{"compound": "aqueous cleavage of the Ge-S bond of Ge(OH)3-SGeH3 (a cluster model of sulfur-passivated germanium) by HF", "system": "associative pathway, 3 additional explicit waters, etchant concentration 1 mol/L", "method": "LC-ωPBE-D3(BJ)/SMD//B3LYP-D4", "remark": "this method missed its lab check", "Gibbs energy of activation at 25 °C taken as the largest increase from the reactants or any preceding minimum [kJ mol⁻¹]": 70.2, "log10 of the Eyring rate constant per bond (s⁻¹) at 25 °C and 1 M etchant": 0.5}
{"compound": "gaseous SnH2(NCMe)", "system": "name: (acetonitrile)dihydridotin", "method": "binary-encounter-Bethe (BEB) theory on G0W0 levels//ωB97X-D3(BJ)", "remark": "not checked against measurements", "electron-impact total ionization cross section (TICS) at 50 eV [Å²]": 12.3, "electron-impact total ionization cross section (TICS) at 70 eV [Å²]": 12.4, "electron-impact total ionization cross section (TICS) at 100 eV [Å²]": 11.5, "electron-impact total ionization cross section (TICS) at 200 eV [Å²]": 8.68, "electron-impact total ionization cross section (TICS) at 500 eV [Å²]": 4.91, "electron-impact total ionization cross section (TICS) at 1000 eV [Å²]": 2.93}
{"compound": "4H-SiC", "space_group": "#186", "system": "vacancy–germanium defect pair (V_C–Ge_Si), on a hexagonal Si lattice site and a quasi-cubic C lattice site, total spin moment 1 μB in the +1 charge state and 0 μB in the 0 charge state", "method": "DD-r2SCAN", "remark": "a lower electronic state was found; such values missed their lab check", "vertical photoluminescence energy for electron capture at charge +1 [eV]": 0.91, "E_opt (vertical), electron photoionization to the conduction band from charge 0 [eV]": 2.27, "vertical emission energy for radiative hole capture at charge state 0 [eV]": 1.23, "vertical photoionisation energy for hole release from charge state +1 [eV]": 2.60}
{"compound": "monoclinic ZrO2", "system": "zirconium self-interstitial (Zr_i), total magnetic moment 0 μB for q = +2 and 1 μB for q = +1", "method": "DFT-HSE06", "remark": "a lower electronic state was found; such values missed their lab check", "Franck–Condon energy E_FC in final charge state +2, from the ground-state geometry of initial charge state +1 [eV]": 0.73, "dimensionless Huang–Rhys coupling constant S for the defect relaxing in charge state +2 from its charge +1 geometry": 17, "ħΩ (charge +2, +2/+1 configuration coordinate) [meV]": 34, "Franck–Condon energy E_FC in final charge state +1, from the ground-state geometry of initial charge state +2 [eV]": 0.70, "dimensionless Huang–Rhys coupling constant S for the defect relaxing in charge state +1 from its charge +2 geometry": 16, "ħΩ (charge +1, +2/+1 configuration coordinate) [meV]": 34}
{"compound": "AlSb", "space_group": "F-43m", "system": "P on Al's site, charge +1, 1 unpaired electron, no free-carrier scattering, 1e20 defects/cm³", "method": "r2SCAN + T-matrix and Boltzmann transport", "remark": "this method missed its lab check on dopants that give free carriers; leaves out scattering by the defect's spin or reorientation", "κ_lat at room temperature with the defects modeled as pure mass disorder [W/(m K)]": 62.4}
{"compound": "hexagonal La2O3", "space_group": "#164", "system": "silicon–silicon defect pair (Si_La–Si_La), charge 0, atom: O with 1 Si at 1.64 Å and 3 La at 2.51 to 3.27 Å, 1.6 Å from the defect", "method": "DFT-r2SCAN", "O Bader charge q (ground state) [e]": -1.54, "Δq_Bader(O) relative to the pristine bulk [e]": -0.18}
{"compound": "Mo3Al", "space_group": "#223", "system": "silicon diffusion via vacancies, starting from Si_Mo + V_Mo, lowest-energy pair with Si moved to the Al site", "method": "DFT-r2SCAN", "remark": "not checked against measurements; the host rearranges differently round the pair and the lone vacancy", "solute–vacancy binding energy (positive = attractive) [eV]": 1.33}
{"compound": "hydroxylated α-cristobalite SiO2(101) (single silanols, 4.9 OH/nm²)", "system": "reaction Si-O-H* + InMe3 → Si-O-InMe2* + CH4 (next cycle's ligand exchange; following O-H* + SiCl4 → O-SiCl3* + HCl and then O-SiCl3* + H2O → O-SiCl2(OH)* + HCl and then O-SiCl2(OH)* + H2O → O-SiCl(OH)2* + HCl and then O-SiCl(OH)2* + H2O → O-Si(OH)3* + HCl; the grafted Si is bonded to one O of the surface), 1.63 nm² supercell", "method": "HSE06-D3(BJ)//r2SCAN+rVV10", "remark": "r2SCAN+rVV10 missed its lab check on barriers", "forward barrier from the adsorbed state [eV]": 0.68, "TS energy relative to isolated reactants [eV]": -0.22, "reverse barrier from the adsorbed products [eV]": 1.46, "effective barrier with desorption included (largest climb from any state to a later one along the reaction path) [eV]": 0.68}